Compound	System	Theory	Remark	E<sub>a</sub> from the adsorbed state [eV]	ΔE<sub>TS</sub> with reactants at infinite separation as reference [eV]	Energy barrier of the reverse surface reaction, from adsorbed products [eV]
amorphous SiO<sub>2</sub> surface bearing 4.1 OH groups per nm²	reaction OH* + CF3COOH → O2CCF3* + H2O (surface group's replacement), slab model with a 1.45 nm² lateral cell	ωB97M-V//r2SCAN+rVV10	not checked against measurements; one patch of a glass that a learned potential made	1.19	0.20	0.65